DFT results

formula; space group; system; theory; result
Ge3 Mg4 O12 Ti1; R-3, #148; -; DFT-r2SCAN; bulk modulus B0 186 GPa
As3 Bi1 O6; P21, #4; substitutional germanium on the arsenic site; the study of a defect (r2SCAN+rVV10, against HSE06's band edges); dopant defect formation energy with EF at the centre of the gap 1.34 eV